ThRh3CdS2 (space group #166)
functional: PBE
net spin moment: 0.00 μB/atom

KCoBr3 (space group R-3c)
functional: r2SCAN+rVV10
net spin moment: 0.00 μB/atom

Bi2ZnTiO6 (space group #99)
functional: HSE06
net spin moment: 0.00 μB/atom

Tl2ZrBr6 (space group #225)
functional: HSEsol
net spin moment: 0.00 μB/atom

Gd2Cu6P5 (space group I4/mmm)
functional: r²SCAN
remark: the magnetic order is undecided
net spin moment: 1.08 μB/atom

FeRh4Al3 (space group #229)
functional: r²SCAN
net spin moment: 0.00 μB/atom

K4CrAgP3 (space group P21/m)
functional: r2SCAN+rVV10
net spin moment: 0.00 μB/atom

(BrCl)(ICl) (space group #8)
functional: r2SCAN+D4
net spin moment: 0.00 μB/atom